Simulation summary

compound  system  method  remark  reduction of the lattice thermal conductivity at 300 K [%]  added thermal resistivity at 300 K [m K/kW]
β-carborundum  gallium on the carbon site (Ga_C), charge +1, 2 unpaired electrons, no free-carrier scattering, 1e20 defects/cm³  HSE06 (partly with r2SCAN force constants) + T-matrix and Boltzmann transport  the same calculation in r2SCAN missed its lab check on dopants that give free carriers; the defect's scattering is probably a little low; leaves out scattering by the defect's spin or reorientation; may not be converged in the phonon mesh; rough, as its electronic state depends on the k-points  68  3.9